According to r2SCAN+SOC, Na2S2O6·2H2O in Pnma, No. 62 has a valence spin splitting of 0.00 meV, a valence spin splitting coefficient α of 0.00 eV Å, a conduction spin splitting of 0.00 meV and a conduction spin splitting coefficient α of 0.00 eV Å. According to r²SCAN, BaYIn2 in P4/mmm has a width of hyperbolic range of 0.00 eV and a mean interband ε2 from 800 to 2500 nm of 18. According to r²SCAN, AlAuHf2 in Amm2, No. 38 has a resistivity times mean free path along worst axis of 23.8 ×10⁻¹⁶ Ω m². At the r²SCAN level, SnZr5 in P-62m, No. 189 shows an electrons per atom (filled shells, Zr 4d) of 3.1, a band centre from the Fermi level (filled shells, Zr 4d) of -1.54 eV, an electrons per atom (filled shells, Sn 5s) of 1.3, a band centre from the Fermi level (filled shells, Sn 5s) of -8.19 eV, an electrons per atom (filled shells, Sn 5p) of 3.0 and a band centre from the Fermi level (filled shells, Sn 5p) of -3.06 eV. At the r2SCAN shifted to the HSE06 gap level, KCO2N3 in P2_1/c, No. 14 shows an onset of direct absorption at 1 per μm of 4.79 eV, a theoretical onset above band gap of 0.07 eV, an onset of direct absorption at 10 per μm of 4.85 eV, a direct absorption at 589 nm of 0.00 per μm and an efficiency of an ideal solar cell 0.5 μm thick by direct absorption of 0.0 %. At the r2SCAN+rVV10 level, K2Cd(SeCN)4·2H2O in C2/c shows a nearest neighbours (O–H) of 0.97 Å, a nearest neighbours (C–N) of 1.17 Å, a nearest neighbours (C–Se) of 1.81 Å, a nearest neighbours (Cd–Se) of 2.68 Å and a nearest neighbours (K–O) of 2.73 Å. At the r²SCAN level, Rh3Zr2Sc2 in R-3m, No. 166 shows an interband ε2 (3 eV) of 11 and an interband ε2 (5 eV) of 12. According to r²SCAN, PuY5S6 in C2/m, No. 12 has a magnetic moment of 0.00 μB/atom. At the r²SCAN level, MoPd2Zn in P4/mmm shows a field gradient Vzz (Mo) of -3.34 ×10²¹ V/m², a field gradient's asymmetry (Mo) of 0.00, a quadrupole coupling size (Mo) of 1.77 MHz, a highest NQR line (Mo) of 0.532 MHz, a field gradient Vzz (Pd) of 3.20 ×10²¹ V/m² and a field gradient's asymmetry (Pd) of 0.00. According to r2SCAN+rVV10, Ca3SrBa2Te6 in C2/m, No. 12 has a bulk modulus of 37 GPa. At the r2SCAN+U shifted to the HSE06 gap level, MgCo5(P2O7)4 in P-1 shows a refractive index at long wavelengths of 2.76, an electronic permittivity of 7.64, a refractive index at 589 nm of 1.80, a birefringence at long wavelengths of 2.044, a birefringence at 589 nm of 0.576 and an onset of direct absorption at 1 per μm of 0.39 eV. According to r²SCAN, Sn2CuIr in P-3m1, No. 164 has a reflectance (450 nm) of 58 %, a reflectance (550 nm) of 57 %, a reflectance (633 nm) of 59 % and a reflectance (650 nm) of 59 %. According to r2SCAN+rVV10, UYPb2S6 in R3, No. 146 has a formation energy of -1.38 eV/atom. According to r2SCAN+U shifted to the HSE06 gap, NbTiO4 in I4_1md, No. 109 has a refractive index at 589 nm (across c) of 2.61 and a refractive index at 589 nm (along c) of 3.78. At the r²SCAN level, Au3Sr3Si in C2/m, No. 12 shows a resistivity times mean free path along worst axis of 85.2 ×10⁻¹⁶ Ω m². According to r2SCAN+SOC, Hg3KF7 in C2/m, No. 12 has a valence spin splitting of 0.00 meV, a valence spin splitting coefficient α of 0.00 eV Å, a conduction spin splitting of 0.00 meV and a conduction spin splitting coefficient α of 0.00 eV Å.